Computed values

Compound; Space group; Theory; Result
K3La3HfSe8; R-3m; r2SCAN+rVV10 shifted to the HSE06 gap; "refractive index at 589 nm (across c) 2.59; refractive index at 589 nm (along c) 2.31"
Sc10Ge3Sb3; P-62m; DFT-r2SCAN; "electrons per atom (filled shells, Sb 5s) 1.5; band centre from the Fermi level (filled shells, Sb 5s) -10.37 eV; electrons per atom (filled shells, Sb 5p) 3.9; band centre from the Fermi level (filled shells, Sb 5p) -3.61 eV"
Ca2NbN3; C2/c, no. 15; DFT-r2SCAN; "quadrupole coupling size (Nb) 107 MHz; highest NQR line (Nb) 17.8 MHz"
ScMnFe4; F-43m, no. 216; DFT-r2SCAN; "nearest neighbours (Fe–Fe) 2.46 Å; nearest neighbours (Mn–Fe) 2.88 Å; nearest neighbours (Sc–Fe) 2.88 Å"